First-principles data

monoclinic Al7BN8 [#8], platinum interstitial (Pt_i), ordered alloy
functional: HSE
remark: a lower state may be missing; this method missed its lab check on levels
spectral width of the emission at T = 300 K (e⁻ capture, initial q = +1): 0.65 eV

perovskite (BaZrO3)_8 cell with Sc occupying 1 and Ta occupying 1 of the Zr positions, space group P2/m, lowest-energy configuration sampled, fully relaxed at zero pressure
functional: GGA-PBEsol
remark: not checked against measurements; its symmetry isn't settled; a negative frequency is imaginary
frequency of the lowest optical mode at Γ in the 40-atom cell without LO-TO splitting: -12 cm-1
maximum zone-center optical frequency ω_max for the 40-atom cell excluding LO-TO splitting: 800 cm-1